DFT results

formula & symmetry & method & remark & result & measured \\
\hline
LaPd2Al9 & I41/amd & r²SCAN & - & reflectance (450 nm) 63 %; reflectance (550 nm) 64 %; reflectance (633 nm) 67 %; reflectance (650 nm) 68 % & - \\
hexagonal ZnIn2S4 & P-3m1 & HSE & - & calculated band gap 1.00 eV & ZnIn2S4 (phase not stated): band gap = 2.4 eV \\
In$_{3}$Pt & No. 62 & r²SCAN & - & mean Bader basin volume (Pt) 23.8 Å³; mean Bader basin volume (In) 20.8 Å³ & - \\
CaLaMg$_{2}$ & No. 123 & r²SCAN & - & site moments (La) 0.16 μB & - \\
As$_{2}$Ni$_{7}$P$_{2}$Si & No. 139 & r²SCAN & - & permittivity at 633 nm (ε1) -9.9; permittivity at 633 nm (ε2) 24 & - \\
AgBa$_{4}$RhZn$_{2}$ & No. 187 & r2SCAN+rVV10 & - & volume 37.8 Å³ per atom & - \\
B$_{2}$CLa & No. 166 & r²SCAN & - & resistivity times mean free path along worst axis 31.7 ×10⁻¹⁶ Ω m² & - \\
FePt$_{4}$Si$_{3}$Y$_{2}$ & No. 115 & r²SCAN & - & states at Fermi level with spin-orbit coupling 0.37 per eV per atom; cohesive energy with spin-orbit coupling 5.79 eV/atom & - \\
AuBi$_{2}$Pd$_{5}$ & No. 51 & r²SCAN & - & permittivity at 633 nm (ε1) -2.2; permittivity at 633 nm (ε2) 19 & - \\
Cl$_{9}$Mg$_{2}$PuRb$_{3}$ & No. 164 & r2SCAN+U & - & calculated least direct gap 0.72 eV; calculated band gap with spin-orbit coupling 0.32 eV & - \\
Pt$_{9}$Rh$_{2}$Ru & No. 123 & r²SCAN & - & energy of formation 0.00 eV per atom & - \\
Ba$_{2}$LaO$_{6}$Re & No. 225 & r²SCAN & - & interband ε2 (0.5 eV) 0.40; interband ε2 (0.75 eV) 0.10; interband ε2 (1 eV) 0.02; interband ε2 (1.25 eV) 0.00; interband ε2 (1.5 eV) 0.00; interband ε2 (2 eV) 0.00 & - \\
As$_{2}$CaIr$_{2}$ & No. 129 & r²SCAN & - & colour CIELAB (L*) 76; colour CIELAB (a*) 1; colour CIELAB (b*) 11; colour CIELAB (C*) 11 & - \\
C8H10ClN3O & P-1 & r2SCAN+rVV10 & - & electron mass (at 6° from a) 2.5 m_e; electron mass (at 19° from [011]) 13 m_e; electron mass (at 12° from [01−1]) 48 m_e & - \\
Ge$_{2}$In$_{3}$IrLa$_{3}$ & No. 189 & r²SCAN & - & permittivity at 633 nm (ε1) 7.1; permittivity at 633 nm (ε2) 23 & - \\
La$_{3}$Ni$_{2}$PtRh$_{6}$ & No. 166 & r²SCAN & - & unscreened plasma energy of free electrons 3.09 eV; least unscreened plasma energy over polarisations 2.73 eV; lowest plasmon 10.45 eV; plasmonic quality −ε1/ε2 at 633 nm 0.35; sunlight absorbed by an opaque piece 36 %; daylight through a 10 nm film 19 % & - \\
L10 CrPt & - & r²SCAN & metallic, and in good metals electrons carry most of the heat & bulk over shear modulus 1.52; longitudinal sound speed 5.07 km/s; transverse sound speed 3.00 km/s; mean sound speed 3.33 km/s; Debye temperature 408 K; minimum lattice thermal conductivity 1.0 W/(m K) & - \\
Pd8InP2 & C2/m & r²SCAN & - & interband ε2 (0.5 eV) 91; interband ε2 (0.75 eV) 49; interband ε2 (1 eV) 33; interband ε2 (1.25 eV) 27; interband ε2 (1.5 eV) 22; interband ε2 (2 eV) 16 & - \\
L13 CuPt$_{3}$ & - & r²SCAN & - & unscreened plasma energy of free electrons 7.52 eV; least unscreened plasma energy over polarisations 6.95 eV; plasmonic quality −ε1/ε2 at 633 nm 0.99; sunlight absorbed by an opaque piece 22 %; daylight through a 10 nm film 21 %; width of hyperbolic range 0.00 eV & - \\
C$_{10}$H$_{12}$N$_{2}$O$_{5}$ & No. 4 & r2SCAN+rVV10 shifted to the HSE06 gap & - & refractive index at long wavelengths 1.68; electronic permittivity 2.81; refractive index at 589 nm 1.70; birefringence at long wavelengths 0.131; birefringence at 589 nm 0.148; Abbe number 37 & - \\
C$_{6}$H$_{4}$KNO$_{3}$ & No. 14 & r2SCAN + SOC & - & valence spin splitting 0.00 meV; valence spin splitting coefficient α 0.00 eV Å; conduction spin splitting 0.00 meV; conduction spin splitting coefficient α 0.00 eV Å & - \\
LiPRa & No. 62 & r2SCAN+rVV10 & - & field gradient Vzz (Li) 0.33 ×10²¹ V/m²; field gradient's asymmetry (Li) 0.13; quadrupole coupling size (Li) 0.315 MHz; highest NQR line (Li) 0.158 MHz; field gradient Vzz (Ra) 13.4 ×10²¹ V/m²; field gradient's asymmetry (Ra) 0.40 & - \\
O$_{4}$TiV & No. 20 & r2SCAN+U & - & energy of formation -2.85 eV per atom & - \\
Ag$_{6}$AlGa & No. 148 & r²SCAN & - & interband ε2 (0.5 eV) 75; interband ε2 (0.75 eV) 81; interband ε2 (1 eV) 61; interband ε2 (1.25 eV) 35; interband ε2 (1.5 eV) 22; interband ε2 (2 eV) 14 & - \\